{"compound": "hydroxylated monoclinic HfO₂(1̄11) slab with a terminal OH density of 2.3 nm⁻² and a bridging OH density of 2.3 nm⁻²", "system": "full inhibitor layer of aniline (bound by aniline + OH* → C6H6N* + H2O), inhibitor coverage 4.6 nm⁻² (molecules), 1.31 nm² cell", "method": "rev-vdW-DF2//r²SCAN+rVV10", "remark": "r2SCAN+rVV10 missed its lab check on layers' densities and losses; the full layer is unfavourable at 200 °C and 100 Pa", "mean reaction energy per molecule [eV]": 0.32}
{"compound": "TiN (100), bare", "system": "reaction [C7H5O2]* + Ru(tmm)(CO)3 → [C7H5O2]Ru(tmm)(CO)2* + CO (Ru(tmm)(CO)3 = tricarbonyl(trimethylenemethane)ruthenium) at a full inhibitor layer of benzoic acid (bound by PhCOOH → C7H5O2* + ½ H2; 5.6 per nm²), supercell area of 1.78 nm²", "method": "r²SCAN+rVV10", "remark": "not checked against measurements; a structure isn't fully relaxed; from a constrained structure, not a true saddle; its electronic state is in doubt; other bonds change too", "ETS − E(separated reactants) [eV]": 15.39, "activation barrier from the adsorbed state [eV]": 15.82}
{"compound": "Mo(110) + (2×1)-O(3-fold hollow) at θ = 1/2", "system": "reaction MoO2Cl2 → MoO2Cl* + Cl* at a full inhibitor layer of (dimethylamino)trimethylsilane (bound by SiMe3(NMe2) → SiC3H9* + C2H6N*; 1.1 per nm²), less one molecule per cell,, at a gas pressure of 10 Pa, in a 1.82 nm² simulation cell", "method": "transition-state theory on optB88-vdW//r²SCAN+rVV10", "remark": "not checked against measurements; an unconfirmed saddle; with estimated vibrations", "Ea(from adsorbed state, 400 °C) in the Arrhenius rate law [eV]": 0.49, "log10 of the forward rate constant from the adsorbed state (s⁻¹) at 400 °C": 9.6, "log kb (base 10, backward reaction, s⁻¹) at 400 °C": 11.7, "log10(r_fwd / s⁻¹) per site at 400 °C, reverse reaction neglected": 4.2}
{"compound": "amorphous SiO2 with 4.1 OH per nm²", "system": "(cyclopentadienyl)tris(dimethylamido)zirconium adsorbed on a full inhibitor layer of (dimethylamino)trimethylsilane (bound by SiMe3(NMe2) + H* → SiC3H9* + C2H7N; 2.8 per nm²), less one molecule per cell,, 1.45 nm² cell", "method": "transition-state theory on rev-vdW-DF2//r²SCAN+rVV10", "remark": "not checked against measurements; one patch of a glass that a learned potential made; the slab has a lower form; with estimated vibrations", "log10[k_des,mol (s⁻¹)] at 150 °C": 12.0}
{"compound": "amorphous Ta2O5 with 4.7 OH per nm²", "system": "reaction O-H* + MoCl5 → O-MoCl4* + HCl at a full inhibitor layer of butylphosphonic acid (bound by BuPO3H2 + OH* → PC4H10O3* + H2O; 4.7 per nm²), less one molecule per cell,, 1.27 nm² cell, gas at 10 Pa", "method": "transition-state theory on r²SCAN+rVV10", "remark": "not checked against measurements; from a constrained structure, not a true saddle; one patch of a glass that a learned potential made; the reference layer relaxed to a lower form; the slab has a lower form; with estimated vibrations", "log10 of the forward prefactor in s⁻¹ at 400 °C, with the adsorbed state as the initial state": 13.2}
{"compound": "Cu(111) (clean surface)", "system": "reaction RuO4 → RuO4* (between the inhibitors) at a full inhibitor layer of thiophene (bound by thiophene → C4H3S* + ½ H2; 4.7 per nm²), at a gas pressure of 10 Pa, in a 1.48 nm² simulation cell", "method": "transition-state theory on optB88-vdW//r²SCAN+rVV10", "remark": "not checked against measurements; from a constrained structure, not a true saddle; the adsorbed precursor is ionized, so this holds only at about one per cell; the inhibitors move aside, over an unknown barrier; the top may be a constrained point on the way into the layer; with estimated vibrations", "log10 of the site-normalised net rate (s⁻¹) at 150 °C, parallel reactions not considered": 4.2, "log10 of the site-normalised net rate (s⁻¹) at 250 °C, parallel reactions not considered": 2.1, "log10 of the site-normalised net rate (s⁻¹) at 350 °C, parallel reactions not considered": -0.3}
{"compound": "Ru(0001) (clean surface)", "system": "reaction Ru(tmm)(CO)3 → C7H5O3Ru* + H* (by C-H scission; Ru(tmm)(CO)3 = tricarbonyl(trimethylenemethane)ruthenium) at a full inhibitor layer of 1-octanethiol (bound by OctSH → C8H17S* + ½ H2; 5.7 per nm²), at a gas pressure of 10 Pa, in a 1.57 nm² simulation cell", "method": "transition-state theory on rev-vdW-DF2//r²SCAN+rVV10", "remark": "not checked against measurements; from a constrained structure, not a true saddle; the final products' energy is unknown; the inhibitors move aside, over an unknown barrier; with estimated vibrations", "log10 of the site-normalised net rate (s⁻¹) at 150 °C, parallel reactions not considered": -64.2, "log10 of the site-normalised net rate (s⁻¹) at 250 °C, parallel reactions not considered": -52.2, "log10 of the site-normalised net rate (s⁻¹) at 350 °C, parallel reactions not considered": -44.0}
{"compound": "a-Al₂O₃ slab with 7.2 surface OH per nm²", "system": "reaction O-H* + MoO2(acac)2 → O-MoO2(acac)* + Hacac (MoO2(acac)2 = bis(acetylacetonato)dioxomolybdenum) at a full inhibitor layer of (dimethylamino)trimethylsilane (bound by SiMe3(NMe2) + H* → SiC3H9* + C2H7N; 2.7 per nm²), less one molecule per cell,, at a gas pressure of 10 Pa, in a 1.11 nm² simulation cell", "method": "transition-state theory on optB88-vdW//r²SCAN+rVV10", "remark": "not checked against measurements; crowded by its periodic images; one patch of a glass that a learned potential made; the slab has a lower form; with estimated vibrations", "log10 of the site-normalised net rate (s⁻¹) at 150 °C, parallel reactions not considered": 1.5, "log10 of the site-normalised net rate (s⁻¹) at 250 °C, parallel reactions not considered": 3.5, "log10 of the site-normalised net rate (s⁻¹) at 350 °C, parallel reactions not considered": 2.9}